When an O atom (bonded to 2 In and 2 Ga; 2.98 Å from the defect) at interstitial H (charge +1; as a hydroxyl; nearest metals In at 2.4 Å, In at 2.6 Å, In at 2.7 Å, Zn at 2.7 Å and In at 3.1 Å) in amorphous In-Ga-Zn oxide (In:Ga:Zn = 4:1:1) is calculated with r2SCAN (remark: not checked against measurements; a learned potential made the glass; without the cell's charged background, about 0.2 eV higher per unit of positive charge; with the core hole its sign may differ), the initial-state O 1s binding energy relative to the average for oxygen in the defect-free film is 0.05 eV and the initial-state oxygen 1s core-electron binding energy minus that of the same atom without the defect is 0.12 eV.